quartz (SiO2) in P3221, trigonal, silver dopant on a silicon site (AgSi), charge +1, spin 1, about C1 symmetry, nucleus: Si with 4 O at 1.59 to 1.70 Å, 1.7 Å from the atom with the most spin, mean of 2 alike
functional: DD-PBE0 on HSE06 geometries
remark: a lower, rearranged state exists; may be spin-contaminated; the isotropic part lacks core polarization
Fermi-contact hyperfine coupling a for silicon-29: 17.9 MHz
anisotropic ²⁹Si hyperfine constant b (A∥ = a + 2b): -0.48 MHz

amorphous GeSe2, one He atom, at one cell's bottleneck, centred 2.58 Å from the nearest atom of the undisturbed glass, closest contact He to Se 2.72 Å
functional: transition-state theory on r2SCAN+rVV10
remark: not checked against measurements; a learned potential made the glass; uncertain by an order of magnitude or more; a real film may be far more permeable
log10 of that cell's dilute-gas permeability in mol/(m s Pa) at 25 °C: -18.3
log10 of that cell's dilute-gas permeability in mol/(m s Pa) at 200 °C: -16.4
log10 of that cell's dilute-gas permeability in mol/(m s Pa) at 400 °C: -15.4

amorphous In-Ga oxide (In:Ga = 1:1), Ga atom (bonded to 5 O at 1.88 to 2.07 Å), defect-free, quenched sample 8
functional: r2SCAN with semicore states
remark: such values missed their lab check; a learned potential made the glass
⁷¹Ga quadrupolar coupling constant C_Q: -23.0 MHz

tetragonal Ti2N in P42/mnm, tetragonal, chlorine trapped by the nitrogen vacancy
functional: r2SCAN+rVV10 on rescaled r2SCAN geometries
remark: not checked against measurements; the lowest interstitial has a host atom off its site, which may take a high barrier to reach; in the undisturbed crystal it would dissolve less, bind to vacancies more strongly and perhaps move faster
log₁₀ cv for 50% Cl trapping at 100 °C (cv in vacancies per host atom): -25.5
log₁₀ cv for 50% Cl trapping at 400 °C (cv in vacancies per host atom): -13.9
log₁₀ cv for 50% Cl trapping at 800 °C (cv in vacancies per host atom): -8.5

initially clean ZrN(100) after adsorption of 19.1 F atoms per nm², removal of one surface atom as ZrF(g), in-plane supercell area: 0.84 nm2
functional: rev-vdW-DF2//r2SCAN+rVV10
remark: not checked against measurements; a rebuilt layer, which a real surface needn't reach; an upper bound; the slab may be too thin
minimum removal energy over the sites sampled, any ligands coming from the surface: 10.04 eV

clean TiN(100) surface, ordered monolayer of the phosphonic acid C6H2F5O3P (R-PO(OH)2 → RPO3H* + ½ H2, R = pentafluorophenyl), surface density 3.2 molecules per nm², 2 in each cell
functional: BEEF-vdW on rev-vdW-DF2 geometries
remark: this kind of calculation missed its lab check; such changes were mostly too negative
ΔΦ: 1.73 eV

cubic BN in F-43m, cubic, beryllium-beryllium pair (BeB–BeB), ground-state configuration in each charge state
functional: DD-r2SCAN
remark: the pair may not be bound; not checked against measurements
charge-state transition level (2−/−) referenced to the VBM: 1.67 eV
pressure dependence of the (-1/-2) level above EV, d(ET − EV)/dP: 2 meV/GPa
shift per unit pressure of the (-1/-2) trap depth measured from the conduction band edge, EC − ET: 2 meV/GPa

strontium-doped Hf0.5Zr0.5O2, antipolar orthorhombic phase (Pbca), 3.12% of cation sites doped, 1.56% of oxygen sites vacant as compensation, epitaxially strained to the (001) plane of the polar phase at +2% biaxial strain, in its own lowest-energy orientation, single Zr16Hf15SrO63 SQS
functional: HSE06 on r2SCAN+rVV10 geometries
remark: not checked against measurements
HOMO energy relative to the polar Pca2_1 film, anion-aligned: -0.14 eV
CBM relative to the polar Pca21 film's CBM, anion-aligned: 0.36 eV

bare tetragonal SrTiO3(001), SrO-ended, ordered monolayer of the alcohol C12H26O (R-OH → RO* + H*, R = dodecyl, H* on a surface anion), surface density 4.95 molecules per nm², 3 in each cell
functional: optB88-vdW on rev-vdW-DF2 geometries
remark: this kind of calculation missed its lab check; such changes were mostly too negative
change in work function after coating, taken as the vacuum-level step with band bending neglected: 1.77 eV

H2O on Al/Co-terminated CoAl(110) with 13.2 preadsorbed O atoms/nm², periodic surface cell of 0.91 square nanometres
functional: rev-vdW-DF2
remark: the surface itself rearranges; the layer rearranges into a higher form than its reference, and a lower one may exist; may include a further rebuilding of the surface
net atoms-in-molecules (AIM) charge of the adsorbate: -0.05 e
change in work function due to adsorption: -0.27 eV
highest adsorbate normal-mode frequency (harmonic approximation): 3003 cm-1

pseudomorphic Al0.25Ga0.75N on GaN(0001), N atom (bonded to 3 Ga at 1.87 to 2.02 Å and 1 Al at 1.91 Å; 3.2 Å from the defect's centre; 1.0 Å into the Al0.25Ga0.75N from the interface at the Ga face (0001) of GaN) at an N vacancy (charge +3; 1.0 Å into the Al0.25Ga0.75N from the interface at the Ga face (0001) of GaN) in a stack
functional: HSE06 ΔSCF
remark: atoms' shifts narrowly missed their lab check; one small model of the interface; the alloy is an ordered stand-in; includes this model's interface dipole
N 1s BE shift (reference: mean line position inside defect-free GaN): 1.33 eV

CHOH adsorbed on Ir(211) precovered with 1.6 (EtCp) per nm², 1.82 nm² cell
functional: optB88-vdW//rev-vdW-DF2
remark: the same calculation in rev-vdW-DF2 missed its lab check on clean surfaces
E_form (ref. CH4(g), H2O(g), H2(g)): 0.42 eV

aqueous H3PO4 attack on the In-O bond joining In(OH)2(H2O) and OGa(OH)2(H2O) in a cluster model of an In/Ga/Zn/Sn oxide like IGZO or ITO, plus 3 explicit H2O, etchant conc. 1 M, route beginning with attachment of the incoming group to the metal
functional: ωB97M-V/C-PCM//B3LYP-D4
remark: this method missed its lab check; the change with temperature is unreliable; the metal has fewer neighbors than in many solids, so may react far more easily than its film; the metal may hold too few waters; ωB97M-V's barriers on metals are below measured ones; forms with a further bridge, which can be much lower, were left out
log₁₀(k_TST/s⁻¹) per bond (80 °C, [etchant] = 1 M): 6.9
log₁₀(k_TST/s⁻¹) per bond (160 °C, [etchant] = 1 M): 7.9

gas-phase ligand exchange between MoHF5 and SiH4 to form MoH2F4 and SiH3F
functional: PBE0-D3(BJ)//ωB97X-D3(BJ)
remark: not checked against measurements; a species has a lower, rearranged form
enthalpy of reaction at 298 K: -64.9 kJ mol⁻¹

the gas-phase ligand exchange ZrHCl3 + BH3 → ZrH2Cl2 + BH2Cl
functional: collision-limit rate theory on ωB97M-V//ωB97X-D3(BJ)
remark: not checked against measurements; no saddle was found, and the real rate may be far lower; the pair may be trapped as a complex
base-10 logarithm of an upper bound on the probability of reaction per collision (100 °C, high-pressure limit): -14.5
base-10 logarithm of an upper bound on the probability of reaction per collision (200 °C, high-pressure limit): -11.3
base-10 logarithm of an upper bound on the probability of reaction per collision (300 °C, high-pressure limit): -9.1
base-10 logarithm of an upper bound on the probability of reaction per collision (400 °C, high-pressure limit): -7.6

gas-phase reaction Ti(OMe)3(OSiMe3) → Ti(OMe)3 + OSiMe3
functional: a collision-limit estimate on ωB97M-V//PBE0-D3(BJ)
remark: not checked against measurements; unsure, as CCSD(T) disagrees
log10 of the upper-bound first-order rate constant (s⁻¹) in the high-pressure limit at 200 °C: -30.1
log10 of the upper-bound first-order rate constant (s⁻¹) in the high-pressure limit at 300 °C: -21.3
log10 of the upper-bound first-order rate constant (s⁻¹) in the high-pressure limit at 400 °C: -15.2

Pd_Si defect in the topmost plane of the Si-terminated (111) surface of CoSi2
functional: rev-vdW-DF2
remark: this method missed its lab check on pure metals; the thin clean slab is slightly more stable with its upper planes slid
reaction energy ΔE for host + Pd(s) → Pd-substituted host + Si(s): 1.05 eV
ΔE_seg (this site minus the equivalent site at 6.1 Å depth): 0.27 eV

cubic NiSi2 in Fm-3m, cubic, randomly distributed substitutional Pt on Ni sites, 36% of Ni sites, equivalent to 12.1 per 100 total lattice sites
functional: PBEsol
d_min(Pt–Pt): 3.86 Å
d_min(Pt–Ni): 3.80 Å
d_min(Pt–Si): 2.43 Å
d_min(Ni–Ni): 3.74 Å
d_min(Ni–Si): 2.31 Å
d_min(Si–Si): 2.49 Å

Zn/W co-doped tetragonal Hf0.5Zr0.5O2 (P42/nmc) with 6.25% Zn and 6.25% W on the cation sites, zero pressure, one Hf14Zr14Zn2W2O64 SQS
functional: r2SCAN+rVV10
remark: the tetragonal cell is distorted, and is tetragonal only on average; the cell is held, and may deform if free
average Born effective charge of Zn: 2.46 e
average Born effective charge of Hf: 5.30 e
average Born effective charge of Zr: 5.37 e
average Born effective charge of W: 6.75 e
average Born effective charge of O: -2.62 e

initially bare cubic TaN(100), after adsorbing 20.8 O per nm², reaction O(g) → O(surface), 0.77 nm² cell
functional: rev-vdW-DF2//r2SCAN+rVV10
remark: not checked against measurements; a rebuilt layer, which a real surface needn't reach; r2SCAN+rVV10's magnetism here may be an artefact; the slab may be too thin; the starting surface has a lower form
average ΔE of reaction over the coverage range from zero to the present coverage: -7.19 eV

GaAs, tellurium-vacancy pair (TeAs–VAs), total magnetic moment 0 μB for q = +2 and 1 μB for q = +1
functional: HSE06
remark: one charge is never the lowest (negative U); such energies were too low in their lab check
vertical emission energy for radiative capture of an electron by the defect in charge state +2: 0.23 eV
vertical optical ionization energy, electron to the conduction band, initial charge state +1: 1.15 eV
vertical emission energy for radiative capture of a hole by the defect in charge state +1: 0.20 eV
vertical photoionization energy for hole emission from charge state +2: 1.12 eV

InP, nitrogen-phosphorus pair (NP–PIn), charge +1, spin 1/2, about C3v symmetry, nucleus: P with 4 In at 2.55 to 2.56 Å, 3.71 Å from the atom with the most spin, mean of 3 alike
functional: HSE06
remark: this charge is never the stable one; the isotropic part lacks core polarization
isotropic ³¹P hyperfine coupling constant: 9.97 MHz
³¹P anisotropic hyperfine coupling constant b (A∥ = a + 2b): 9.15 MHz

excess In atom in non-crystalline Ni55W45, optimized from starting points in the largest free-volume pockets, avg. over sites
functional: RPBE on r2SCAN geometries
remark: not checked against measurements; a learned potential made the glass
solution energy relative to bulk In: 0.88 eV

gaseous Ni(CO)2(SMe2), name: dicarbonyl(dimethyl sulfide)nickel
functional: binary-encounter-Bethe (BEB) theory on G0W0 levels//ωB97X-D3(BJ)
remark: not checked against measurements
maximum total EI cross section: 20.6 Å²
electron energy at which the ionization cross section peaks: 88 eV